Within ωB97M-V/SMD//B3LYP-D4, the transition state in the aqueous cleavage of the Hf-N bond of HfF3-NH2 (a cluster model of the oxidised surface of a nitride of Hf) by water (3 further explicit waters, in pure water, hydrolysis; at this point: Hf-N breaks) is found to have a WBI(Hf–N_leaving) of 0.11, a partial charge on the central Hf from IAO population analysis of 1.83 e and an IAO charge on the leaving N of -0.84 e.